Calculated properties

crystal & space group & system & functional & result \\
\hline
trigonal HfMoS$_2$Te$_2$ & P3m1 & - & rev-vdW-DF2 & D(E) averaged from about 0.2 eV below to about 0.2 eV above E$_F$ 0.415 states/eV per atom \\
Mg2Y3Sn & P-3m1 & - & mBEEF & D(E) averaged from about 0.2 eV below to about 0.2 eV above E$_F$ 0.604 states/eV per atom \\
tetragonal intermetallic V$_5$Mo$_3$ & P4/mmm & - & TPSS & D(E) averaged from about 0.2 eV below to about 0.2 eV above E$_F$ 1.056 states/eV per atom \\
orthorhombic copper tin telluride Cu$_2$SnTe$_3$ & Imm2 & (010)-plane biaxial strain: +1% & TM & D(E) averaged from about 0.2 eV below to about 0.2 eV above E$_F$ 0.122 states/eV per atom \\
orthorhombic magnesium titanium nitride MgTi$_4$N$_5$ & Immm & - & MS-PBEl & D(E) averaged from about 0.2 eV below to about 0.2 eV above E$_F$ 0.307 states/eV per atom \\
rhombohedral AsGaSe$_2$Te & R3m & pressure: 8 GPa & r2SCAN+D4 & D(E) averaged from about 0.2 eV below to about 0.2 eV above E$_F$ 0.235 states/eV per atom \\
tetragonal intermetallic Ir$_2$CoAl$_2$ & I4/mmm & - & HSE06 & D(E) averaged from about 0.2 eV below to about 0.2 eV above E$_F$ 0.198 states/eV per atom; spin polarization near the Fermi level 37.01 %; largest on-site spin moment 2.547 μ_B \\
RuCoSi & P4/nmm & +3% biaxial strain in the (001) plane & PBEsol+SOC & D(E) averaged from about 0.2 eV below to about 0.2 eV above E$_F$ 1.077 states/eV per atom; largest on-site spin moment 0.556 μ_B; maximum on-site orbital magnetic moment (absolute value) 0.024 μ_B \\